Calculated properties

* HfSiO4 (space group I41/amd), Be on Hf's site: HSE distance from the Be atom to its nearest neighbour, O (charge -2) 1.56 Å, displacement of the Be atom from the lattice site (charge -2) 1.09 Å
* zircon (ZrSiO4), Be_{Si} center: r²SCAN distance from the Be atom to its nearest neighbour, O (charge 0) 1.61 Å, displacement of the Be atom from the lattice site (charge 0) 0.01 Å, distance from the Be atom to its nearest neighbour, O (charge -1) 1.61 Å, displacement of the Be atom from the lattice site (charge -1) 0.13 Å, distance from the Be atom to its nearest neighbour, O (charge -2) 1.63 Å, displacement of the Be atom from the lattice site (charge -2) 0.01 Å
* HfZrO4 (space group P2_1), Be_{Zr} center, an ordered alloy: HSE distance from the Be atom to its nearest neighbour, O (charge +3) 1.64 Å, displacement of the Be atom from the lattice site (charge +3) 0.88 Å, distance from the Be atom to its nearest neighbour, O (charge +2) 1.66 Å, displacement of the Be atom from the lattice site (charge +2) 0.65 Å, distance from the Be atom to its nearest neighbour, O (charge -2) 1.54 Å, displacement of the Be atom from the lattice site (charge -2) 1.06 Å